Computed values

Formula	Space group	Case	Functional	Remark	Result
C$_{14}$H$_{14}$Cl$_{2}$N$_{2}$OZn	P$\bar{1}$, #2	under 2 GPa pressure	r2SCANh	-	calculated E$_{g}$^dir 2.462 eV
Hf3Zr3PtSb2	P-62m	-	r2SCAN	-	volume per atom 21.6 Å³ per atom
Cr$_{6}$AlP	Pm$\bar{3}$, #200	-	vdW-DF-cx	-	volume per atom 11.4 Å³ per atom
Au$_{3}$NbSeTe$_{3}$	R3m, #160	-	r2SCAN	doubtful	m$_{e}$* 0.73 mₑ
PdAlSn	R3m	-	LDA	-	average DOS within approximately ±0.2 eV of the Fermi level 0.408 states/eV per atom; mean Fermi velocity ⟨v$_{F}$⟩ 7.069 10⁵ m/s
Pt$_{4}$In$_{3}$Ge	I4/mmm, #139	-	PBEsol	-	lowest zone-center optical phonon frequency (negative if imaginary) 28.16 cm⁻¹
BaMoSe$_{3}$	Pm$\bar{3}$m, #221	-	rMS-RPBEl	-	average DOS within approximately ±0.2 eV of the Fermi level 0.702 states/eV per atom
Magnéli phase V$_{9}$O$_{17}$	-	(001) plane strained biaxially by +1.5%	PBEsol	-	net magnetic moment μ 0.42 μB/atom